Calculated properties

Compound; Space group; Case; Theory; Remark; Result
Ru3Ir; P3m1; Pt substituting for Ir (site 2 of 3), 16.7% Pt; DFT-LDA; doubtful: differences from other cells or methods may come from unequal k-meshes, smearings or other settings; N(E) within ~0.4 eV of EF 0.887 states/eV per atom
CaCu2Zn9; P6/mmm, #191; neutral missing Zn atom (v(Zn)) (8-fold site), cell size N_atoms = 36; DFT-LDA; -; N(E) within ~0.4 eV of EF 0.283 states/eV per atom
HfTa3C4; I4/mmm, #139; -; HSEsol; -; N(E) within ~0.4 eV of EF 0.243 states/eV per atom
Co7NiCu4; P3m1; Pt substituting for Co (site 5 of 7), 14.3% Pt; hybrid DFT (HSE06); doubtful: the cell isn't fully relaxed; "N(E) within ~0.4 eV of EF 0.357 states/eV per atom; near-EF spin polarization -33.79 %; cell spin magnetic moment 12.88 Bohr magnetons; maximum site-projected spin moment 2.167 Bohr magnetons"
Ca6Mg5Al; C2/m, #12; neutral missing Ca atom (v(Ca)) (next to 2 Al, 6 Ca and 6 Mg), cell size N_atoms = 24; DFT (r2SCAN); -; N(E) within ~0.4 eV of EF 0.700 states/eV per atom
La4BiTe7; P-4m2, #115; neutral Bi-on-Te antisite (Bi(Te)) (site 4 of 5), cell size N_atoms = 24; DFT (PBEsol); doubtful; N(E) within ~0.4 eV of EF 0.291 states/eV per atom
Ca2Ru2O7; I4_1/amd, #141; Ta substitutional on Ru (Ta(Ru)), substitution level 1/8; TM; -; N(E) within ~0.4 eV of EF 0.621 states/eV per atom
CaPtSb; Pnma, #62; As substitutional on Sb (As(Sb)), 12.5% As doping; BEEF-vdW; -; N(E) within ~0.4 eV of EF 0.416 states/eV per atom